First-principles data

r²SCAN+rVV10 gives C10H8F3NO [P-1] a formation enthalpy of -0.42 eV atom⁻¹.
r²SCAN+U+rVV10 predicts that NiFe$_{2}$Cl$_{8}$ [C2/m] has a VB1–VB2 splitting in the spin channel of the VBM of 0.00 eV.
r2SCAN meta-GGA gives Pd14AgSb [P4/mmm] an unscreened plasma frequency of 3.83 eV, a v$_{F}$,rms of 2.74 ×10⁵ m/s, a bulk resistivity × electron mean free path of 10.6 ×10⁻¹⁶ Ω m², a minimum plasma energy ħω_p of 3.58 eV, a maximum plasma frequency of 3.95 eV and an electrical resistivity times electron mean free path (ρ·λ) for transport along the best axis of 10.1 ×10⁻¹⁶ Ω m².
r2SCAN meta-GGA predicts that Y$_{2}$Pd$_{6}$P$_{3}$ [P-62m] has an imaginary part of the dielectric constant due to interband transitions at 3 eV of 9.5 and an imaginary part of the dielectric constant due to interband transitions at 5 eV of 5.5.
r²SCAN+U predicts that BiMoF$_{6}$ [R-3] has a 300 K effective density of valence-band states N$_{V}$ of 2.5e+20 cm^-3, a VB1–VB2 splitting in the spin channel of the VBM of 0.05 eV and an absolute energy difference between the majority- and minority-spin VBMs of 1.87 eV.
r2SCAN meta-GGA predicts that ScHf$_{5}$Fe$_{4}$ [P4/mmm] has a mean Bader atomic volume of scandium of 15.3 Å³, a mean Bader atomic volume of hafnium of 17.1 Å³ and a mean Bader atomic volume of iron of 17.6 Å³.
r2SCAN meta-GGA gives CaLaRhCu [Amm2] a bandwidth of hyperbolic dispersion of 0.00 eV and an absorptive part ε$_{2}$ of the interband dielectric function averaged from 800 to 2500 nm of 28.
r²SCAN+rVV10 gives NaYTe$_{2}$ [R-3m] an Y–Te nearest-neighbor distance of 3.09 angstrom and a Na–Te nearest-neighbor distance of 3.21 angstrom.